Compound; Space group; Functional; Modulus of elasticity in shear [GPa]; Young's modulus (Y) [GPa]; expt.
barium magnesium fluoride; Cmcm, #63; r²SCAN+rVV10; 36; 91; BaMgF4 (orthorhombic, Cmc21): shear modulus = 33.18 GPa (293 K, Hill average of measured single-crystal constants, ultrasonic pulse)
BaIrGe3; I4mm, #107; r2SCAN; 48; 122; -